Q: What does DFT (PBEsol) give for MnZnAsF (P3m1) (P = 6 GPa)?
A: The total magnetic moment per atom is 1.1 μB/atom.

Q: What does PBE+D3(BJ) give for InGa5N6 (Cm) (ε_[100] = +1%, uniaxial)?
A: The harmonic mean of the directional hole effective masses is 0.382 m0.

Q: What does MACE-MPA-0 (machine-learned potential) give for Co2PtNi5 (Cmmm)?
A: The modulus of rigidity (Hill average) is 105.2 GPa and the Hill-averaged Young's modulus is 272.2 GPa.

Q: What does DFT (PBEsol) give for ZnGeN2 (Ima2) (at 10 GPa)?
A: The density of states within about 0.2 eV of the Fermi energy is 0.087 states/eV per atom.